DFT results

Within HSE06, a neutral copper-on-aluminum antisite defect (Cu_Al) in intermetallic TaCuAl2 (P4/mmm, no. 123) (32-atom cell) is found to have a D(E) averaged from about 0.4 eV below to about 0.4 eV above EF of 0.236 states/eV per atom. A neutral zinc-on-yttrium antisite defect (Zn_Y) in intermetallic YNi2Zn3 (P6/mmm, no. 191) (36-atom cell, from the pure elements) was studied in MACE-MPA-0 (machine-learned potential), where its defect formation energy equals 2.10 eV. Within HISS, intermetallic MgHf2In3 (Cmmm, no. 65) is found to have a D(E) averaged from about 0.4 eV below to about 0.4 eV above EF of 0.279 states/eV per atom. A neutral lutetium self-interstitial (Lu_i) in La3LuO6 (lanthanum lutetium oxide) (R-3, no. 148) (40-atom cell) was studied in AM05, where its net spin magnetic moment per cell equals 1 μ_B and its maximum atom-resolved spin moment equals 0.069 μ_B. Hf4Nb2Al3C3 (C2/c) was studied in r2SCAN, where its lattice parameter a equals 9.628 Å, its lattice constant b equals 5.562 Å and its cell parameter along the c axis equals 14.50 Å. A neutral P vacancy (site 1 of 3) in In4P3Sb (P1) (32-atom cell, from the pure elements) was studied in LDA (remark: doubtful: it includes the strain energy of another functional's geometry), where its defect formation energy equals 2.64 eV. A (100) film of BaMnFeP2 (barium manganese iron phosphide) (about 8 Å thick, with Co for the outermost Mn) was studied in vdW-DF2, where its workfunction equals 3.50 eV. Within r2SCAN, intermetallic Sr3LaIn4 (P4/mmm, no. 123) is found to have a lattice parameter a of 4.000 Å, a cell parameter along the c axis of 16.39 Å, a ρ of 5.453 g/cm3, a mean nearest-neighbour (NN) spacing of 3.478 Å and a mean Sr–neighbor distance (8 nearest neighbors) of 3.514 Å. A dysprosium dopant on an yttrium site (Dy_Y) in Y6IrO12 (yttrium iridium oxide) (R-3, no. 148) (1 in 12) was studied in PBEsol, where its net spin magnetic moment per cell equals 11 μ_B and its maximum atom-resolved spin moment equals 5.021 μ_B. Within PBEsol, intermetallic CaZnGa3(100) surface (I-4m2, no. 119) (8.3 Å film) is found to have a workfunction of 3.95 eV. A tellurium dopant on a selenium site (Te_Se) (site 1 of 4) in Pb7S3Se4 (Cm, no. 8) (1 in 12) was studied in r2SCAN, where its energy of substitution equals 0.51 eV. Within r2SCAN+D3(BJ), a (010) slab of ZnBi2F8 (zinc bismuth fluoride) (C2/m, no. 12) (3.7 Å film) is found to have a surface energy γ of 0.49 J/m^2.